We ran GGA-PBEsol on neutral V$_{Pb}$ in tetragonal Ru$_{4}$Pb$_{4}$O$_{13}$ [I-4m2, No. 119] (42 atoms per supercell) and found that its average outward movement of the atoms coordinating the defect site is 0.036 Å and its maximum atomic displacement in the host lattice is 0.206 Å.

We ran GGA-PBEsol on a neutral Fe vacancy in FeAs2 [Pnnm] (24-atom cell) and found that its average outward movement of the atoms coordinating the defect site is -0.041 Å and its maximum atomic displacement in the host lattice is 0.105 Å.

We ran GGA-PBE on neutral V$_{Si}$ in β-molybdenum disilicide (27 atoms per supercell) and found that its average outward movement of the atoms coordinating the defect site is -0.047 Å and its maximum atomic displacement in the host lattice is 0.185 Å.

We ran GGA-PBE on neutral V$_{N}$ (site 5 of 6) in trigonal GaIn$_{5}$N$_{6}$ [P3m1, No. 156] (36 atoms per supercell) and found that its average outward movement of the atoms coordinating the defect site is -0.037 Å and its maximum atomic displacement in the host lattice is 0.185 Å.

We ran GGA-PBEsol on neutral V$_{Sb}$ in tetragonal LaScSb [I4/mmm, No. 139] (30 atoms per supercell) and found that its average outward movement of the atoms coordinating the defect site is -0.007 Å and its maximum atomic displacement in the host lattice is 0.039 Å.

We ran GGA-PBEsol on a neutral Zn vacancy (site 2 of 2) in MgZn4O5 [Imm2] (30-atom cell) and found that its average outward movement of the atoms coordinating the defect site is 0.195 Å and its maximum atomic displacement in the host lattice is 0.210 Å.

When neutral V$_{Pt}$ in tetragonal Cu$_{6}$PtGa [P4/mmm, No. 123] (32 atoms per supercell) is calculated with GGA-PBE, the average outward movement of the atoms coordinating the defect site is -0.051 Å and the maximum atomic displacement in the host lattice is 0.060 Å.

When neutral V$_{Na}$ in O3-type sodium chromium disulfide (28 atoms per supercell) is calculated with r²SCAN, the average outward movement of the atoms coordinating the defect site is 0.011 Å and the maximum atomic displacement in the host lattice is 0.080 Å.

We ran GGA-PBEsol on neutral V$_{Zn}$ in chalcopyrite zinc germanium arsenide (32 atoms per supercell) and found that its average outward movement of the atoms coordinating the defect site is -0.295 Å and its maximum atomic displacement in the host lattice is 0.305 Å.

When neutral V$_{N}$ in rhombohedral magnesium germanium nitride (MgGeN$_{2}$) [R-3m, No. 166] (28 atoms per supercell) is calculated with GGA-PBE, the average outward movement of the atoms coordinating the defect site is 0.028 Å and the maximum atomic displacement in the host lattice is 0.056 Å.

We ran r²SCAN on neutral V$_{Lu}$ in rhombohedral LuAl$_{3}$O$_{6}$ [R3, No. 146] (40 atoms per supercell) and found that its average outward movement of the atoms coordinating the defect site is 0.100 Å and its maximum atomic displacement in the host lattice is 0.213 Å.

We ran GGA-PBE on a neutral Y vacancy in YTaO4 [P21] (24-atom cell) and found that its average outward movement of the atoms coordinating the defect site is 0.200 Å and its maximum atomic displacement in the host lattice is 0.932 Å.

When neutral Al$_{As}$ (site 1 of 4) in monoclinic Al$_{8}$As$_{7}$Sb [C2, No. 5] (32 atoms per supercell) is calculated with GGA-PBEsol, the average outward movement of the atoms coordinating the defect site is 0.074 Å and the maximum atomic displacement in the host lattice is 0.256 Å.

We ran PBE+D3(BJ) on neutral Se$_{S}$ (site 4 of 5) in monoclinic W$_{4}$MoS$_{5}$Se$_{5}$ [Cm, No. 8] (30 atoms per supercell) and found that its average outward movement of the atoms coordinating the defect site is 0.008 Å and its maximum atomic displacement in the host lattice is 0.049 Å.

When neutral V$_{N}$ (next to 2 Ge and 1 Si) in hexagonal Ge$_{3}$Si$_{3}$N$_{8}$ [P-6, No. 174] (28 atoms per supercell) is calculated with GGA-PBE, the average outward movement of the atoms coordinating the defect site is 0.133 Å and the maximum atomic displacement in the host lattice is 0.812 Å.

We ran GGA-PBEsol on neutral V$_{Ge}$ (site 1 of 4) in trigonal SiGe [P3m1, No. 156] (32 atoms per supercell) and found that its average outward movement of the atoms coordinating the defect site is -0.177 Å and its maximum atomic displacement in the host lattice is 0.225 Å.

When a neutral Y vacancy in YCu [Pm-3m] (32-atom cell) is calculated with r²SCAN, the average outward movement of the atoms coordinating the defect site is 0.191 Å and the maximum atomic displacement in the host lattice is 0.219 Å.

When neutral V$_{N}$ (site 1 of 4) in monoclinic GaAlN$_{2}$ [Cm, No. 8] (in-plane biaxial strain of -3.6%, (100) orientation (parent hexagonal {0001}), 32-atom simulation cell) is calculated with GGA-PBE, the average outward movement of the atoms coordinating the defect site is -0.058 Å and the maximum atomic displacement in the host lattice is 0.149 Å.

We ran GGA-PBEsol on neutral V$_{Ga}$ (next to 1 C and 3 O) in trigonal Ga$_{2}$CO [P3m1, No. 156] (36 atoms per supercell) and found that its average outward movement of the atoms coordinating the defect site is 0.495 Å and its maximum atomic displacement in the host lattice is 0.962 Å.

We ran GGA-PBEsol on neutral V$_{Al}$ in cubic RhAl$_{3}$ [Pm-3m, No. 221] (32 atoms per supercell) and found that its average outward movement of the atoms coordinating the defect site is -0.053 Å and its maximum atomic displacement in the host lattice is 0.157 Å.

When neutral V$_{As}$ in orthorhombic InAlAsSb [Pmm2, No. 25] (32 atoms per supercell) is calculated with GGA-PBE, the average outward movement of the atoms coordinating the defect site is -0.089 Å and the maximum atomic displacement in the host lattice is 0.625 Å.

We ran r²SCAN on neutral V$_{Sn}$ in rhombohedral Au$_{5}$CuSn$_{6}$ [R-3, No. 148] (24 atoms per supercell) and found that its average outward movement of the atoms coordinating the defect site is -0.003 Å and its maximum atomic displacement in the host lattice is 0.114 Å.

We ran GGA-PBEsol on neutral V$_{Mg}$ (4-fold site) in tetragonal Pb$_{2}$Mg$_{3}$As$_{2}$O$_{2}$ [I4/mmm, No. 139] (36 atoms per supercell) and found that its average outward movement of the atoms coordinating the defect site is 0.125 Å and its maximum atomic displacement in the host lattice is 0.590 Å.

We ran GGA-PBEsol on neutral V$_{Ga}$ (site 2 of 2) in tetragonal Ga$_{3}$AlAs$_{4}$ [P-4m2, No. 115] ((001)-oriented, in-plane biaxial strain of +1%, supercell size 32 atoms) and found that its average outward movement of the atoms coordinating the defect site is -0.226 Å and its maximum atomic displacement in the host lattice is 0.238 Å.